Ta2Ru (I4/mmm), (001) facet, 9.7 Å thick; vdW-DF2; DOS within ~0.2 eV of EF 1.383 states/eV per atom
Sc2BiS (R-3m), (11-20) facet, 7.6 Å thick; r2SCAN; DOS within ~0.2 eV of EF 0.539 states/eV per atom
V7Co (I4/mmm), (100) facet, 10.3 Å thick; LDA; DOS within ~0.2 eV of EF 1.110 states/eV per atom
LaCu2, (110) film, about 13 Å thick, with Au for the outermost Cu; vdW-DF-cx; DOS within ~0.2 eV of EF 0.678 states/eV per atom
V5Ru2 (C2/m), (100) facet, 9.3 Å thick; r2SCAN+SOC; DOS within ~0.2 eV of EF 0.993 states/eV per atom
RuPtNi3Al5 (P4mm); HSE12; DOS within ~0.2 eV of EF 0.242 states/eV per atom
PtAg (R-3m), (10-11) surface, 7.2 Å film; PBEsol; DOS within ~0.2 eV of EF 1.054 states/eV per atom
Ba4Zn2In (R-3m), (0001) surface, 9.3 Å film; PBEsol; DOS within ~0.2 eV of EF 0.936 states/eV per atom